Q: What does PET-MAD-S 1.6+D3(BJ) (machine-learned potential) give for a neutral vacant S site (Va_S) (site 4 of 4) in Pt2S4Se2Sn (P3m1) (36-atom cell, from the pure elements)?
A: The formation energy is 2.79 eV.